Calculated properties

At the r2SCAN level, amorphous Ti59W22Hf19 oxide (remark: a learned potential made the glass) shows a static dielectric constant ε<sub>0</sub> of 19.4.

At the r2SCAN+rVV10 level, Si<sub>0.9</sub>B<sub>0.1</sub>O<sub>0.653</sub>N<sub>0.865</sub> glass (remark: a learned potential made the glass) shows a density of 2.787 g/cm3, a Young's modulus of 179 GPa, an average cation coordination number of 3.89, an average distance between bonded atoms of 1.681 Å and a formation energy relative to the pure elements of -1.75 eV atom⁻¹.

At the r2SCAN with HSE06's shift level, Ge<sub>16</sub>Te<sub>68</sub>Se<sub>16</sub> glass (remark: a learned potential made the glass; this method failed a lab check: Tauc gap, between like materials) shows a calculated E<sub>g</sub> (Tauc) of 0.661 eV.

According to r2SCAN+rVV10, 55SiO<sub>2</sub>–39.2MgO–5.8Al<sub>2</sub>O<sub>3</sub> glass (mol%) (remark: a learned potential made the glass) has a density of 2.691 g/cm3, a Young's modulus of 93.0 GPa, an average cation coordination number of 4.35, an average distance between bonded atoms of 1.812 Å and a formation energy relative to the pure elements of -3.00 eV atom⁻¹.

At the r2SCAN+rVV10 level, 65.8SiO<sub>2</sub>–21.5Al<sub>2</sub>O<sub>3</sub>–12.8P<sub>2</sub>O<sub>5</sub> glass (mol%) (remark: a learned potential made the glass) shows a density of 2.368 g/cm3, a Young's modulus of 67.4 GPa, an average cation coordination number of 4.06, an average distance between bonded atoms of 1.649 Å and a formation energy relative to the pure elements of -2.90 eV atom⁻¹.

At the r2SCAN with HSE06's shift level, Si<sub>53</sub>N<sub>30</sub>H<sub>17</sub> glass (mass density 2.178 g cm⁻³) (remark: a learned potential made the glass; this method failed a lab check: refractive index) shows a refractive index at 633 nm of 2.731.

According to r2SCAN, 95SiO<sub>2</sub>–5ZnO glass (mol%) (remark: a learned potential made the glass) has a static dielectric constant ε<sub>0</sub> of 4.11.

At the r2SCAN with HSE06's shift level, 92ZrO<sub>2</sub>–8HfO<sub>2</sub> glass (mol%) (remark: a learned potential made the glass) shows a calculated E<sub>g</sub> (Tauc) of 5.05 eV and a refractive index at 633 nm of 2.210.

At the r2SCAN+rVV10 level, amorphous Si65Al19B16 oxynitride with 65% N (remark: a learned potential made the glass) shows a density of 2.800 g/cm3, a Young's modulus of 181 GPa, an average cation coordination number of 3.87, an average distance between bonded atoms of 1.705 Å and a formation energy relative to the pure elements of -1.65 eV atom⁻¹.

At the r2SCAN level, Co<sub>73</sub>P<sub>19</sub>Ta<sub>8</sub> glass (remark: a learned potential made the glass) shows a density of 9.256 g/cm3, a mean coordination number (MCN) of 12.0, an average distance between bonded atoms of 2.513 Å and a formation energy relative to the pure elements of -0.147 eV atom⁻¹.

According to r2SCAN, 66.7In<sub>2</sub>O<sub>3</sub>–33.3SnO<sub>2</sub> glass (mol%) (remark: a learned potential made the glass) has a static dielectric constant ε<sub>0</sub> of 16.9.

According to r2SCAN, 29Al<sub>2</sub>O<sub>3</sub>–46.5MgO–24.5SiO<sub>2</sub> glass (mol%) (remark: a learned potential made the glass) has an energy of formation (E<sub>form</sub>) of -2.999 eV atom⁻¹.

According to r2SCAN, Si<sub>0.59</sub>Sr<sub>0.33</sub>Ca<sub>0.08</sub>O<sub>0.651</sub>N<sub>0.626</sub> glass (remark: a learned potential made the glass) has a static dielectric constant ε<sub>0</sub> of 10.7.

According to r2SCAN with HSE06's shift, 85.2Ta<sub>2</sub>O<sub>5</sub>–14.8HfO<sub>2</sub> glass (mol%) (remark: a learned potential made the glass) has a calculated E<sub>g</sub> (Tauc) of 4.74 eV and a refractive index at 633 nm of 2.090.

According to r2SCAN with HSE06's shift, As<sub>30</sub>Si<sub>24</sub>Te<sub>26</sub>Se<sub>20</sub> glass (remark: a learned potential made the glass) has a refractive index at 1550 nm of 2.959.

At the r2SCAN level, Ge<sub>28</sub>Sb<sub>18</sub>Se<sub>54</sub> glass (remark: a learned potential made the glass) shows a static dielectric constant ε<sub>0</sub> of 21.5.